crystal  space group  method  result
ScCu9Sn2  R-3m  DFT (r2SCAN)  3d orbital population per Sc atom (occupied states) 1.9; DOS-weighted average of E − EF over occupied Sc 3d states -2.23 eV; 3d orbital population per Cu atom (occupied states) 9.8; DOS-weighted average of E − EF over occupied Cu 3d states -3.15 eV; 5s orbital population per Sn atom (occupied states) 1.6; DOS-weighted average of E − EF over occupied Sn 5s states -7.37 eV
Zn5Ga4  I4/mmm  DFT (r2SCAN)  ε2 at 0.5 eV excluding the intraband (Drude) term 101; ε2 at 0.75 eV excluding the intraband (Drude) term 71; ε2 at 1 eV excluding the intraband (Drude) term 61; ε2 at 1.25 eV excluding the intraband (Drude) term 53; ε2 at 1.5 eV excluding the intraband (Drude) term 46; ε2 at 2 eV excluding the intraband (Drude) term 25
C9H10N2OS  P2_1  r²SCAN+rVV10  m*_DOS (electrons) 4.5 m_e; CB effective density of states at room temperature 2.4e+20 per cm³; energy of the next conduction band above the lowest one 0.32 eV; hole effective mass mh* 6.2 m_e; hole density-of-states effective mass 6.2 m_e; effective density of states in the valence band at room temperature 3.9e+20 per cm³
cesium thallium antimonide CsTlSb  P-1  r²SCAN+rVV10  ε2 at 0.5 eV excluding the intraband (Drude) term 2.9; ε2 at 0.75 eV excluding the intraband (Drude) term 6.8; ε2 at 1 eV excluding the intraband (Drude) term 11; ε2 at 1.25 eV excluding the intraband (Drude) term 7.7; ε2 at 1.5 eV excluding the intraband (Drude) term 5.4; ε2 at 2 eV excluding the intraband (Drude) term 5.4
calcium zinc phosphide Ca2ZnP2  P6_3/mmc  DFT (r2SCAN)  ΔEf -1.09 eV/atom
Sr8Ga2Sn  C2/m  DFT (r2SCAN)  4s orbital population per Ga atom (occupied states) 1.7; DOS-weighted average of E − EF over occupied Ga 4s states -5.68 eV; 4p orbital population per Ga atom (occupied states) 3.7; DOS-weighted average of E − EF over occupied Ga 4p states -1.00 eV; 5s orbital population per Sn atom (occupied states) 1.7; DOS-weighted average of E − EF over occupied Sn 5s states -7.03 eV
shandite-type Co3Sn2S2  -  DFT (r2SCAN)  percentage of solar radiation absorbed by an opaque slab 54 %; VLT (10 nm film) 30 %; energy width ΔE of the hyperbolic window 0.00 eV; mean imaginary dielectric constant ε₂ due to interband transitions at wavelengths of 800 to 2500 nm 17
Y4GeTe2S  P2/m  r²SCAN+rVV10  C11 132 GPa; C12 35.6 GPa; C13 51.1 GPa; C22 133 GPa; C23 51.5 GPa; C33 121 GPa